RhRu5 in C2/m, (001)-oriented surface, 8.5-Å-thick slab by HSE (remark: doubtful: it includes the strain energy of another functional's geometry) -> surface energy 2.6 J/m²
GeHfIr in P6_3mc, (10-10)-oriented surface, 11.0-Å-thick slab by HSE (remark: doubtful: the cells may differ in a second way, such as a distortion that only some of them made, so their differences needn't come from the stated change) -> work function 4.8 eV